## pristine RuAl(110), surface Ru atom (bonded to 6 Al and 4 Ru, and to I of the adsorbate; 0.1 Å above the adsorbate-free surface's top heavy atom; one of 6 alike) beside intact adsorbed HfI4, areal coverage of 1.00 per square nanometer
r²SCAN+rVV10 results
remark: partly dissociated, with a bond stretched by over 18%
shortest bond length Ru-Al: 2.51 Å
longest bond length Ru-Al: 2.64 Å
shortest bond length Ru-Ru: 2.76 Å
longest bond length Ru-Ru: 3.20 Å
bond length Ru-I (to the adsorbate): 2.92 Å